At the optB88-vdW//rev-vdW-DF2 level, Al(CH3CH(CH2)CH3)(acac) adsorbed on Al/Sc-terminated Al3Sc(111) (acac: acetylacetonate) (remark: the same calculation in rev-vdW-DF2 missed its lab check) shows a formation energy (reference phases: Al(s), CH4(g), H2O(g), H2(g)) of 4.13 eV.
According to r²SCAN, slip by 1/3[2-1-10] on (0001) in InAs (space group P63mc) (in the shuffle set) (remark: not checked against measurements) has an unstable stacking fault energy γ_usf with in-plane relaxation also allowed of 787 mJ/m² and a fraction of the full slip at which the generalized stacking fault energy peaks, also relaxed laterally of 0.5.
At the LAK on r2SCAN geometries level, an O atom (bonded to 2 In and 2 Zn at 1.93 to 2.18 Å) in amorphous InGaZnO4 with a low mass density of 5.24 g cm⁻³ (quenched sample no. 8, free of defects) (remark: such values missed their lab check; a learned potential made the glass; the sign means little, as η is near 1) shows a C_Q(¹⁷O) of -1.02 MHz.
At the PBE0-D3(BJ)//ωB97X-D3(BJ) level, gaseous Cu(acac)(NCMe) (name: (acetonitrile)(acetylacetonato)copper) (remark: not checked against measurements; the double hybrid and the other functionals disagree) shows a vertical ionization potential of 6.75 eV and an ionization energy (adiabatic) of 6.37 eV.
According to r2SCAN-D4/SMD//B3LYP-D4, aqueous-phase W–O bond scission by HF + H3O⁺ in the WO3 model cluster WO2(OH)-OWO2OH (etchant conc. 1 M, its parts pre-associated, 3 added explicit waters, alternate to the lowest path located, metal takes up the entering group first) (remark: this method missed its lab check; the metal has fewer neighbors than in many solids, so may react far more easily than its film; the metal may hold too few waters; ωB97M-V's barriers on metals are below measured ones; forms with a further bridge, which can be much lower, were left out) has a maximum Gibbs energy rise from the reactants or any minimum to a later transition state at 25 °C of 52.8 kJ mol⁻¹.
At the rev-vdW-DF2//r2SCAN+rVV10 level, the reaction O-SiHCl2* + NH3 → O-SiHCl(NH2)* + HCl (co-reactant's ligand exchange; following O-H* + SiHCl3 → O-SiHCl2* + HCl; the grafted Si is bonded to one O of the surface) on α-cristobalite SiO2(101) with 4.9 single silanols per nm² (1.63 nm² cell) (remark: not checked against measurements) shows a pre-reaction adsorption energy, negative when bound of -0.64 eV, a net reaction energy including product desorption, from separated reactants to separated products of 0.17 eV, a reaction energy at the most stable site found, from separated reactants to separated products of 0.03 eV, an energy change from separated reactants to products still adsorbed on the surface of -0.33 eV and an energy of desorption of the gaseous product of 0.50 eV.
At the r²SCAN level, an O atom (neighbours Ga at 1.84 Å (which has 4 O), In at 2.13 Å (6 O), In at 2.19 Å (6 O); 2.58 Å from the defect) at interstitial H (charge -1; as H on metal; nearest metals In at 1.8 Å, Ga at 2.6 Å, Zn at 2.7 Å, Zn at 2.7 Å and In at 2.7 Å) in non-crystalline In–Ga–Zn oxide with [In]:[Ga]:[Zn] = 2:1:1 (remark: such values missed their lab check; a learned potential made the glass; usually not the lowest form at this charge; includes a lasting rearrangement of the glass) shows a C_Q(¹⁷O) of 4.48 MHz and an asymmetry parameter η of the electric field gradient tensor of 0.80.
According to DLPNO-CCSD(T)/CBS//B3LYP-D4 plus ωB97M-V/SMD solvation, Si–C bond cleavage in the low-k organosilicate cluster model Si(OH)3–CH3 by F⁻ with NH4⁺ in aqueous solution (associative route in 1 M pre-associated etchant with 3 extra explicit solvent waters) (remark: this method missed its lab check; the change with temperature is unreliable) has a common logarithm of the transition-state theory (TST) rate per bond per second with 1 molar pre-associated etchant at 80 °C of -13.5.
According to r2SCAN+rVV10, a surface Ir atom (bonded to 9 Ir, and to C of the adsorbate; 0.1 Å above the adsorbate-free surface's top heavy atom) beside intact adsorbed CF3 on clean (111) surface of iridium (coverage 0.98 × 10¹⁴ cm⁻²) has a minimum Ir–Ir bond length of 2.73 Å, a largest bond length d(Ir–Ir) of 2.78 Å and a substrate–adsorbate bond distance d(Ir–C) of 2.06 Å.
According to transition-state theory on r2SCAN+rVV10, the reaction [C2H3O2]* + Hf(OiPr)4 → OiPr* + [C2H3O2]Hf(OiPr)3* (Hf(OiPr)4 = tetraisopropoxohafnium) at a full inhibitor layer of acetic acid (bound by AcOH → C2H3O2* + ½ H2; 7.4 per nm²), less one molecule per cell, on bare tungsten(110) (supercell area 1.48 nm², p_gas = 10 Pa) (remark: not checked against measurements; from a constrained structure, not a true saddle; with estimated vibrations) has a log10 of the forward prefactor in s⁻¹ at 250 °C, with the adsorbed state as the initial state of 10.3 and a lg(k/s⁻¹) for the reaction starting from the adsorbed state, 250 °C of -29.9.
At the RPBE on rescaled PBEsol geometries level, the surface step with line direction [001] on the (110) plane of Mo (space group Im-3m) (one atomic layer in height, derived from (320) without reconstruction, steps separated by terraces of width 11.1 Å) (remark: such dipoles came out smaller than the few measured ones) shows a step-induced dipole moment μ per edge repeat (μ > 0 lowers the work function) of 0.248 D.
At the scalar-relativistic CCSD(T) level, a pair of neutral Fe and Os atoms in vacuum (lowest-energy spin-unrestricted solution found) (remark: less sure, as one determinant describes the pair poorly; unlike r2SCAN's) shows a net number of unpaired spins at a separation of 1.6 Å of 2.
At the rev-vdW-DF2 level, the reaction AlCl2* → AlCl* + Cl* on Al-terminated Al3Ta(110) shows an Al-Cl bond length in the transition state (breaking bond) of 3.12 Å, a magnitude of the imaginary vibrational wavenumber at the saddle point, slab kept rigid of 42 cm⁻¹, a q_Bader(ads) at the TS of -0.80 e and a ΔZPE‡ (forward) of -0.01 eV.
At the r2SCAN+rVV10 level, the removal of one surface atom as CH4(g) on 4H-SiC(0001), with one H on each top Si atom, after adsorbing 12.2 H per nm² (0.98 nm² cell) (remark: not checked against measurements; a rebuilt layer, which a real surface needn't reach; an upper bound; on the hexagonally stacked one of this polytype's two terraces) shows a lowest-energy removal cost among the sites examined, any ligands taken off the surface of 0.20 eV.
At the scalar-relativistic CCSD(T) level, a pair of neutral P and Co atoms in vacuum (lowest state found, referenced to the free atoms) (remark: not checked against measurements) shows a potential energy of interaction with the atoms 0.5 Å apart of 796.5 eV, a potential energy of interaction with the atoms 0.6 Å apart of 460.4 eV, a potential energy of interaction with the atoms 0.7 Å apart of 270.4 eV, a potential energy of interaction with the atoms 0.8 Å apart of 153.9 eV, a potential energy of interaction with the atoms 0.9 Å apart of 89.04 eV and a potential energy of interaction with the atoms 1 Å apart of 53.09 eV.
At the RPBE//rev-vdW-DF2 level, Co(Me-amd) adsorbed on Si-terminated CoSi2(111) (Me-amd: N,N'-dimethylacetamidinate) (remark: the same calculation in rev-vdW-DF2 missed its lab check) shows a formation energy (reference phases: Co(s), CH4(g), NH3(g), H2(g)) of 4.08 eV.